Calculated properties

monoclinic Hf3Zr3O10Se2 in Pc was studied in r²SCAN+rVV10, where its formation energy equals -3.4 eV per atom. Within RPBE, tetragonal Ru-Ta-Sn compound Ru2TaSn (112) in I4/mmm (slab: large) is found to have an adsorption energy of C by RPBE of 2.28 eV, an adsorption energy of O by RPBE of -0.71 eV and an adsorption energy of C less that of O by RPBE of 2.98 eV. cubic K3SbS3 in P213 was studied in r²SCAN+rVV10, where its density equals 2.70 g/cm³, its energy above competing phases equals -108 meV/atom and its cohesive energy equals 3.28 eV/atom. Within r²SCAN+rVV10, rhombohedral silver bismuth sulfide (AgBiS2) in R-3m is found to have a calculated least direct gap of 1.50 eV and a calculated band gap with spin-orbit coupling of 0.31 eV. In the lab, AgBiS2 (phase not stated) shows a band gap of 0.9 eV (reflectivity).